Simulation summary

H-decorated B_Si near the (001) Si–SiO2 interface, 0.6 Å into the Si from interface 1; HSE06 hybrid DFT (remark: one site in one model); net spin moment (charge state +1) 1 μB; largest Hirshfeld spin of one atom, on Si (charge state +1) 0.51 μB